Calculated properties

According to r2SCAN, orthorhombic Sn₂Co₂Hf (Pmmn) has a 5d-projected electron count per Hf site in the occupied bands of 3.1, a normalized first moment of the occupied Hf 5d projected density of states about EF of -2.68 eV, a 3d-projected electron count per Co site in the occupied bands of 8.0, a normalized first moment of the occupied Co 3d projected density of states about EF of -1.86 eV, a 5s-projected electron count per Sn site in the occupied bands of 1.3 and a normalized first moment of the occupied Sn 5s projected density of states about EF of -8.13 eV.
According to r2SCAN, tetragonal SnPd₂CaSb (P4/nmm) has a DOS(EF) of 0.48 per eV per atom.
According to r2SCAN, orthorhombic RhCoCr (Cmcm) has a magnetization M of 0.00 μB/atom.
At the r2SCAN level, Ru-99 Mossbauer data on trigonal RuCoBiO₆ (P312) shows an isomer shift at Ru nuclei with respect to a metallic Ru absorber of 0.12 mm/s, a Ru quadrupole coupling constant of 0.23 mm/s, an EFG Vzz (Ru) of 2.92 ×10²¹ V/m² and a Ru quadrupolar asymmetry parameter ηQ of 0.00.
At the r2SCAN level, hexagonal GaIr₂Mg₄Si (P6̄m2) shows a B0 of 109 GPa.
According to r2SCAN, monoclinic CaO₂ (C2/c) has an EFG Vzz (Ca) of 0.86 ×10²¹ V/m², a Ca quadrupolar asymmetry parameter ηQ of 0.49, a Ca quadrupolar coupling constant CQ (absolute value) of 0.852 MHz, a Ca NQR frequency ν_NQR (highest line) of 0.178 MHz, an EFG Vzz (O) of 29.8 ×10²¹ V/m² and an O quadrupolar asymmetry parameter ηQ of 0.08.
At the r2SCAN+rVV10 level, orthorhombic GaLa₂As (Cmcm) shows a B0 of 61 GPa.
According to r2SCAN with spin–orbit coupling, tetragonal K₂SBr₂Cl₄ (I4/m) has an Eg (r2SCAN+SOC) of 1.81 eV.